r2SCAN-D4//ωB97X-D3(BJ) run on gas-phase protolysis RuCp2 + CH3SH → Ru(CH3S)Cp + CpH (remark: the same calculation in ωB97M-V missed its lab check on transition metals' reaction enthalpies) finished: reaction enthalpy at 298 K = 196.4 kJ/mol
PW6B95-D3(BJ)//ωB97X-D3(BJ) run on the gas-phase reaction MoCl5 + Si(OH)(NH2)3 → Mo(OSi(NH2)3)Cl4 + HCl, second reactant: a molecular model of a silanol on nitride; surface modeled: silicon nitride (remark: not checked against measurements; the new group bends back onto the metal, which a surface may not allow) finished: reaction enthalpy at 298 K = -88.5 kJ/mol